Calculations on Bi4S4I3Cl (Cm) with rVV10 yield a min. optical phonon freq. at Γ (imag. as negative) of 18.69 1/cm. Calculations on CuY3N2S2 (P-4m2) with MACE-MPA-0 (machine-learned potential) yield a formation enthalpy of -1.30 eV atom⁻¹. Calculations on Li2AuBr (Fm-3m) with vdW-DF-cx yield a formation enthalpy of -0.85 eV atom⁻¹. Calculations on NaICl2 (C2/c) ((001) plane strained biaxially by +2%) with DFT-PBEsol yield a V/N of 30.8 Å3/atom.